r2SCAN with spin–orbit coupling run on 3R-MoS2 (space group R3m), positive charge carriers (holes) (remark: The undoped crystal's own electrons and holes change the coefficient by 10 μV/K or more up to 10¹⁸ per cm³ at 900 K, and the second set's often at heavier doping and lower temperature too. Those values hang on the gap, and on giving electrons and holes the same relaxation time. r2SCAN usually makes a gap too narrow. HSE06 gives these bands a gap of 1.41 eV) finished: max. power factor/τ (Seebeck magnitude ≥ 100 μV/K, T = 900 K) = 19 ×10¹⁰ W/(m K² s)
r2SCAN with spin–orbit coupling run on orthorhombic Ge4Se3S (space group Pmn2_1), positive charge carriers (holes) (remark: The undoped crystal's own electrons and holes change the coefficient by 10 μV/K or more up to 10¹⁸ per cm³ at 900 K, and the second set's often at heavier doping and lower temperature too. Those values hang on the gap, and on giving electrons and holes the same relaxation time. r2SCAN usually makes a gap too narrow. HSE06 gives these bands a gap of 1.11 eV) finished: max. power factor/τ (Seebeck magnitude ≥ 100 μV/K, T = 300 K) = 18 ×10¹⁰ W/(m K² s)